## isolated system of one neutral hydrogen atom and one neutral lead atom, lowest electronic state found, positive if the Pb end is positive
scalar-relativistic r2SCAN results
dipole moment (0.07 Å apart): 0.01 D
dipole moment (0.1 Å apart): 0.02 D
dipole moment (0.125 Å apart): 0.04 D
dipole moment (0.15 Å apart): 0.04 D
dipole moment (0.2 Å apart): 0.03 D
dipole moment (0.25 Å apart): 0.00 D

## bare (110) face of tungsten, HfCl4 adsorbed on a full inhibitor layer of ethanol (bound by EtOH → C2H5O* + ½ H2; 6.7 per nm²), less one molecule per cell,, 1.48 nm² cell
transition-state theory on optB88-vdW//r2SCAN+rVV10 results
remark: not checked against measurements; it binds more strongly between the inhibitors; rates may be too high at low temperature; the reference layer relaxed to a lower form; with estimated vibrations
log10 of the rate constant of molecular desorption in s⁻¹ (150 °C): 11.9
log10 of the rate constant of molecular desorption in s⁻¹ (250 °C): 12.8

## gas-phase reaction Ru(CO)4(thf) → Ru(CO)3(thf) + CO, thf: tetrahydrofuran
ωB97M(2)//PBE0-D3(BJ) results
remark: this method missed its lab check
bond dissociation enthalpy at 298 K: 107.5 kJ/mol

## (111) surface of CdF2, reaction Cd* + F* + SiCl4(g) → CdCl* + SiFCl3(g) at a top Cd atom (originally bonded to 7 F), 1.50 nm² cell
RPBE//r2SCAN+rVV10 results
remark: not checked against measurements
reaction energy of the ligand's uptake: -0.98 eV